1. rhombohedral PbCdS2 in R-3m, rhombohedral: MACE-MPA-0 (machine-learned potential) average volume per atom 23.6 Å3/atom
2. cubic Sr7CaTi8O24 in Pm-3m, cubic, -1% biaxial strain in the (111) plane: PET-OMat-S (machine-learned potential) average volume per atom 12.0 Å3/atom
3. rhombohedral AgNiAsCl in R3m, rhombohedral, at 5 GPa: PBE+rVV10L average volume per atom 16.9 Å3/atom
4. hexagonal Ti3Bi in P63/mmc, hexagonal: GGA-PBEsol average volume per atom 18.0 Å3/atom
5. monoclinic PdNi3Ge4 in Pm, monoclinic, +2% uniaxial strain along [010]: GGA-PBE average volume per atom 14.5 Å3/atom
6. Ta2Nb5C7 in C2/m, C2/m order with 48% unlike pairs: GGA-PBE average volume per atom 11.2 Å3/atom
7. orthorhombic IrCu2Al3 in Fmm2, orthorhombic: GGA-PBEsol average volume per atom 13.6 Å3/atom
8. In3GaN4 in Pm: GFN1-xTB (tight binding) average volume per atom 16.1 Å3/atom